HSE06 on r2SCAN geometries gives a recoil event initiated on the aluminum sublattice of AlN (aluminium nitride) (P63mc, no. 186) (wurtzite, PKA bonded to 4 N, 192-atom supercell at 0 K, recoil direction [-0.51 0.89 -0.38 -1], 42° from the direction to a bonded neighbor, impact parameter 0.5 Å with the N atom 4.3 Å ahead, single trajectory at a PKA energy of 51.4 eV) (remark: not checked against measurements) a trajectory maximum of E_pot − E_pot(perfect crystal) of 36.19 eV.
RPBE//rev-vdW-DF2 predicts that CH3CCH adsorbed on Co(0001) (remark: the same calculation in rev-vdW-DF2 missed its lab check on binding energies) has a harmonic free energy of adsorption at 10 Pa and 200 °C of -0.47 eV, a harmonic free energy of adsorption at 10 Pa and 300 °C of -0.20 eV and a harmonic free energy of adsorption at 10 Pa and 400 °C of 0.06 eV.
ωB97X-D3(BJ) gives gaseous RhOF (name: fluorooxorhodium) a zero-point energy of 0.113 eV.
CCSD(T)//ωB97X-D3(BJ) predicts that gaseous P(OMe) (name: methoxophosphorus) (remark: not checked against measurements) has a vertical ionization energy of 8.23 eV, an adiabatic ionization potential of 7.92 eV, an electron affinity at the fixed neutral geometry of 0.53 eV, an adiabatic electron affinity (AEA) of 0.66 eV and an anion vertical electron detachment energy (VEDE) of 0.74 eV.
transition-state theory on rev-vdW-DF2//r2SCAN+rVV10 predicts that the reaction OH* + FC6H4NH2 → C6H5FN* + H2O on OH-terminated amorphous Al2O3 (7.2 OH nm⁻²) (1.11 nm² slab cell, gas phase at 10 Pa) (remark: this method missed its lab check on sticking probabilities; one patch of a glass that a learned potential made; the slab has a lower form) has an Arrhenius activation energy of the reaction from the adsorbed state at 250 °C of 1.38 eV, a log10 of the first-order rate constant for reaction of the adsorbed species, in s⁻¹, at 250 °C of -0.9, a log10 of the back-reaction rate constant in s⁻¹ at 250 °C of 8.5 and a log10 of the reaction probability at 250 °C of -8.1.
ωB97M-V/C-PCM//B3LYP-D4 predicts that water-induced Si–H bond rupture in Si(GeH3)2(SiH3)–H, a cluster model for SiGe, in aqueous solution (associative pathway in pure water, 3 extra explicit H2O) (remark: this method missed its lab check; in ωB97M-V/SMD it lies below a neighboring minimum, so is no barrier from that side) has a G_rel of the 1st TS (Si–O formation with 2-fold H transfer, 25 °C, separated reactants as reference) of 121.2 kJ/mol.
r2SCAN gives an O atom (bonded to 1 In and 3 Zn; 3.92 Å from the defect) at an O vacancy holding two H (charge +2; as one H on metal and a hydroxyl; the missing O was bonded to 1 Ga and 2 Zn; nearest metals Ga at 1.8 Å, Zn at 1.9 Å, Zn at 2.9 Å, Ga at 3.3 Å and Zn at 3.4 Å) in In-Ga-Zn oxide (amorphous, 1:1:4 metal atomic ratio) (remark: not checked against measurements; a learned potential made the glass; without the cell's charged background, about 0.2 eV higher per unit of positive charge; with the core hole its sign may differ) an initial-state contribution to the O 1s binding energy shift from the average over O atoms in the defect-free film of 0.46 eV and an initial-state O 1s core-level binding energy shift relative to the same atom in the defect-free structure of 0.41 eV.
ωB97M-V/SMD//B3LYP-D4 with 12 explicit outer waters and a learned potential's vibrations predicts that the aqueous conversion of [Hf(H3SiO4)(OH)(H2O)5]²⁺ (capped trigonal prismatic, singlet, ligand bound by 1 O, protonated at O ×3) to [Hf(H3SiO4)(OH)(H2O)6]²⁺ (dodecahedral, singlet, ligand bound by 1 O, protonated at O ×3) (balanced by liquid water; ligand, in any protonation state: silicate) (remark: not checked against measurements; unsure by about 10 kJ/mol) has a standard Gibbs energy change at 25 °C of 15.0 kJ/mol.
PBEsol + a Boltzmann size-effect model predicts that HfRuP (P-62m, no. 189) ((10-11) single crystal, transport along [-12-10], fully diffuse surface scattering (p = 0)) (remark: not checked against measurements; its bulk resistivity comes from a calculation that missed its lab check; the lattice has imaginary phonons at 295 K in one or more functionals; the mean free path is too short for Boltzmann transport to be reliable) has a 295 K resistivity of a square nanowire, 5 nm × 5 nm cross-section of 504 micro-ohm cm, a 295 K resistivity of a square nanowire, 10 nm × 10 nm cross-section of 462 micro-ohm cm and a 295 K resistivity of a square nanowire, 20 nm × 20 nm cross-section of 443 micro-ohm cm.
ωB97M-V//ωB97X-D3(BJ) predicts that the gas-phase dissociative electron attachment e⁻ + PH2(SiMe3) → PH2 + SiMe3⁻ (remark: not checked against measurements) has a thermodynamic threshold energy at 0 K of 2.37 eV.
r2SCAN on HSE06 geometries gives W on the Ti site (W_Ti) in rutile titanium(IV) oxide (charge +1, spin 1/2, about D2h symmetry, nucleus: Ti with 6 O at 1.93 to 1.99 Å, 2.98 Å from the atom with the most spin, mean of 2 alike) a Voronoi spin population of the atom of 0.058 electrons.
r2SCAN with a full core hole predicts that an O atom (neighbours Zn at 1.91 Å (which has 4 O), In at 2.10 Å (5 O), Zn at 2.19 Å (5 O), In at 2.34 Å (6 O)) in In-Ga-Zn oxide (amorphous, 5:1:3 metal atomic ratio) (pristine, quenched model 4, 1 eV broadening, energies calibrated against the measured ZnO peak) (remark: not checked against measurements; a learned potential made the glass) has a σ_peak (O K-edge absorption, 1st of 4 peaks) of 0.91 Mb, an O K-edge XANES peak height (absolute cross section, 2nd of 4 peaks) of 0.65 Mb, an O K-edge XAS peak height (absolute cross section, 3rd of 4 peaks) of 0.55 Mb and an O K-edge absorption cross section at the 4th of 4 peaks of 0.50 Mb.
r2SCAN+rVV10 predicts that the reaction OH(surface) + 1/2 Cl2(g) → Cl(surface) + 1/2 O2(g) + 1/2 H2(g) on rearranged form of amorphous SiO2 with OH, after replacing 4.1 OH per nm² by Cl (1.45 nm² cell) (remark: not checked against measurements; a rebuilt layer, which a real surface needn't reach; one patch of a glass that a learned potential made) has a mean differential reaction energy over the range from zero to this coverage of 1.75 eV.
PBEsol + Boltzmann transport gives CaNi2Si2 (I4/mmm, no. 139) (remark: the same calculation in r2SCAN missed its lab check) a phonon-limited electrical resistivity along a at 295 K of 12.9 micro-ohm cm, a phonon-limited electrical resistivity along c at 295 K of 11.4 micro-ohm cm and a phonon-limited electrical resistivity at 295 K, averaged over directions of 12.4 micro-ohm cm.
r2SCAN predicts that the N_i-O_Ir defect pair (O off-center) in Ir (iridium) (Fm-3m, no. 225) (supercell of 108 sites, d(N–O) = 2.27 Å, no host neighbors in common, CN(N–Ir) = 3, CN(O–Ir) = 3) (remark: not checked against measurements; may include binding to the vacancy beside O; the interaction reaches far, so further shells and periodic images may matter) has an E_b (positive if bound) of 0.783 eV.
PBEsol ΔSCF on r2SCAN+rVV10 geometries gives a C atom (in C4H10Al; bonded to 2 H, C and Al; C-C 1.53 Å, C-Al 1.97 Å) of reacted AlEt3 (split into C4H10Al (on O) and C2H5 (on Ga)) on amorphous InGaZnO4 with a surface OH density of 6.9 nm⁻² (at a coverage of 0.86/nm²) (remark: its lab check passed, but had no case like this; one small patch, and a learned potential made the glass; the surface is metastable, as it has a lower form; other products may be lower) a C 1s binding energy (referenced to the vacuum level of the adsorbate-free surface, calibrated to one measured line) of 288.38 eV.
r2SCAN+rVV10 gives ZrO2:Y,F (P21/c monoclinic) with 3.12% cation-site Y and 1.56% anion-site F (zero pressure, one Zr31YO63F SQS) (remark: not checked against measurements) a pseudocubic short-axis length of 5.144 Å, an intermediate pseudocubic lattice parameter of 5.233 Å and a maximum pseudocubic lattice parameter of 5.306 Å.
r2SCAN ΔSCF gives a Si-site vacancy adjacent to B on the C site (V_Si–B_C) in 4H-carborundum (4H polytype, charge -3, on the Si site with 4 C at 1.88 to 1.89 Å and the C site with 4 Si at 1.88 to 1.90 Å, atom: B with 3 Si at 1.93 to 1.95 Å, part of the defect) (remark: such values missed their lab check, which had only other elements; less sure, as charge may have moved towards the hole) a B 1s XPS chemical shift vs. B on the Si site (q = -1) of -3.01 eV and a core-hole screening contribution to the B 1s binding-energy shift with respect to substitutional B_Si with charge -1 of -0.86 eV.
r2SCAN + Landauer transport predicts that the fcc Cu(111) / CsCl-type RuAl(110) junction (listed from the bottom up, matched at 18:8 surface cells, strained by up to 1.3%, close-packed rows parallel) (remark: this method missed its lab check on sharp joins of pure metals; an idealized interface; it has moments that may be an artifact) has a resistance-area product of 1.05 fΩ m², a mean electron reflectivity seen from the lower Cu of 52.1 %, a mean electron reflection probability, upper RuAl side of 60.7 % and a Landauer conductance divided by cross-sectional area of 0.5347 ×10¹⁵ S/m².
RPBE//rev-vdW-DF2 predicts that the (011) face of IrSi (iridium monosilicide) (Pnma, no. 62) (outer planes as cut: Ir2/Si2/Si2/Ir2 at depths of 0.0/0.8/1.9/2.7 Å, axes: 5.6 × 3.3 × 6.3 Å) (remark: not checked against measurements) has a surface energy γ of 2.22 J/m^2.
optB88-vdW//r2SCAN+rVV10 predicts that an inhibitor layer of bis(dimethylamino)dimethylsilane (bound by SiMe2(NMe2)2 → SiC6H17N2* + ½ H2) on bare (111) face of platinum (1.67 nm² supercell) (remark: r2SCAN+rVV10 missed its lab check on layers' densities and losses) has a ΔE_rxn per added molecule, 0 → 0.6 nm⁻² of -1.76 eV.
a mean-field microkinetic model on r2SCAN+rVV10//rev-vdW-DF2 (worse than guessing on published processes) predicts that thermal ALD of Al3Ta on Al-terminated Al3Ta(110) using Ta(CH3O)5 and then Al(CH3)3 (doses: 10 Pa for 2 s then 100 Pa for 10 s, with 5 s purges) (remark: this model missed its lab check; the model has no sink for the precursor's carbon, so any that stays limits growth; saturation is unsure, as dense layers rebuild the surface; no growth of Al3Ta, with solid TaC favoured; that may be false, as this functional puts deposition too far uphill; not yet steady) has a net Al GPC at 100 °C of -0.019 atoms/nm², a net Ta GPC at 100 °C of 0.00 atoms/nm², a net Al GPC at 200 °C of 0.057 atoms/nm² and a net Ta GPC at 200 °C of 0.11 atoms/nm².
binary-encounter-Bethe (BEB) theory on Hartree-Fock orbitals with an ωB97M-V threshold predicts that gaseous HfCl3(NH2) (name: amidotrichlorohafnium) (remark: not checked against measurements; Hartree-Fock's electronic state may differ from DFT's) has an electron-impact ionization rate constant (Maxwellian EEDF, T_e = 2 eV) of 2.2e-16 m³/s, an electron-impact ionization rate constant (Maxwellian EEDF, T_e = 3 eV) of 2.3e-15 m³/s, an electron-impact ionization rate constant (Maxwellian EEDF, T_e = 5 eV) of 1.8e-14 m³/s and an electron-impact ionization rate constant (Maxwellian EEDF, T_e = 10 eV) of 1e-13 m³/s.
PBE0-D3(BJ) gives gaseous InH2(SMe) a distance from the central In to the ligand H atom of 1.712 Å, a distance from the central In to the ligand S atom of 2.377 Å, an IAO charge on the central In of 0.58 e and a Bader charge of the central In atom of 1.14 e.
ωB97M-V//ωB97X-D3(BJ) predicts that the gas-phase dissociative ionization e⁻ + ZrHF2 → ZrHF⁺ + F + 2 e⁻ (remark: not checked against measurements) has a thermodynamic threshold energy at 0 K of 13.88 eV.
PBEsol predicts that a 6-atom W cluster on bare TiC(100) (lowest form found, unreacted with the surface) (remark: the same calculation in r2SCAN+rVV10 missed its lab check) has an island binding energy per atom with respect to well-separated adatoms (> 0 if bound) of 1.35 eV, a dissociation energy for loss of one atom as an isolated adatom of 1.82 eV, a ΔE per atom relative to bulk metal of 1.88 eV, a mean adsorption energy per atom relative to free atoms (positive = exothermic) of 7.26 eV and an E_frag (4 + 2 atoms, fragments adsorbed) of 2.67 eV.
rev-vdW-DF2 predicts that the band of the bend of NH bonded to two Si (the highest in wavenumber of 4 such; one mode per cell) at the reacting site after the step N-HfCl3* + NH3 → N-HfCl2(NH2)* + HCl (earlier: HfCl4 binds at N-H and loses Cl as HCl) on β-Si3N4(0001) surface terminated with 6.0 NH2 and 6.0 NH per nm² (cell area 1.5 nm²) (remark: such values missed their lab check in r2SCAN+rVV10; the product may have lower forms) has a harmonic vibrational wavenumber ν̃ of 1266 cm^-1.
scalar-relativistic r2SCAN predicts that a two-atom system of uncharged B and Tc in free space (lowest-energy state found, separate α and β spatial orbitals) has a N↑ − N↓ at 0.4 Å separation of 0.00, a N↑ − N↓ at 0.45 Å separation of 0.00, a N↑ − N↓ at 0.5 Å separation of 0.00, a N↑ − N↓ at 0.6 Å separation of 0.00, a N↑ − N↓ at 0.7 Å separation of 0.00 and a N↑ − N↓ at 0.8 Å separation of 0.00.
RPBE on rescaled r2SCAN geometries predicts that a freestanding 1.82 nm (110) film of NiAl (nickel monoaluminide) (Pm-3m, no. 221) (slab of 9 atomic layers, ordered F adlayer (8.6 atoms/nm²) on the top surface) (remark: not checked against measurements) has a fluorine adsorption energy ΔE_ads per adatom (referenced to ½ F2, negative if favorable, without zero-point correction) of -3.45 eV.
CCSD(T)//ωB97X-D3(BJ) predicts that the gas-phase dissociative electron attachment e⁻ + tBuCOOH → CH3C(CH2)(CH3)C(O)OH + H⁻ (parent molecule: pivalic acid) (remark: not checked against measurements) has a thermodynamic threshold energy at 0 K of 3.62 eV.
LAK on r2SCAN geometries predicts that an O atom (neighbours Ga at 1.81 Å (which has 3 O), Zn at 1.97 Å (4 O), In at 2.10 Å (6 O); 3.04 Å from the defect) at an O vacancy (charge +1; the missing O was bonded to 1 In, 1 Ga and 1 Zn; nearest metals Ga at 1.8 Å, Zn at 1.9 Å, In at 2.4 Å, Zn at 3.3 Å and Zn at 3.4 Å) in In-Ga-Zn oxide (amorphous, 2:1:2 metal atomic ratio) (remark: not checked against measurements; a learned potential made the glass; this form is never the stable one in HSE06) has a ¹⁷O Fermi contact term of -37.5 MHz, a ¹⁷O HFC tensor principal value of least magnitude of -27.8 MHz, an intermediate-magnitude ¹⁷O A-tensor principal component of -28.0 MHz and a ¹⁷O hyperfine coupling A_zz (largest-magnitude principal value) of -56.7 MHz.
r2SCAN gives Si_Al substitutional defect at the coincidence-site interface of Al3Sc(111) and Ta-terminated WC-structured TaN(0001) (solute replacing Al, d = 3.6 Å from the interface plane, solute density 1/0.87 nm⁻², coincidence cell 1:4, twist 0°, ε(TaN) = -1.6%, -1.6%) (remark: not checked against measurements; an idealized interface, with no sites tried inside the TaN) a bulk-to-segregation-site energy difference for the solute, substitutional in bulk Al3Sc as reference (negative = exothermic segregation) of -0.21 eV.